DFT results

Formula, Symmetry, Method, Result
Nb2PtNi, "P4/mmm, No. 123", PET-OMat-S (machine-learned potential), shear modulus (Hill average) 88.27 GPa; Young's modulus (Hill average) 230.9 GPa; elastic constant C11 259.1 GPa; elastic constant C12 196.6 GPa; elastic constant C13 138.1 GPa; elastic constant C33 341.6 GPa
Sr3Sc2O5Te, "P4/mmm, No. 123", N12, shear modulus (Hill average) 42.85 GPa; Young's modulus (Hill average) 110.0 GPa; elastic constant C11 173.5 GPa; elastic constant C12 95.19 GPa; elastic constant C13 44.63 GPa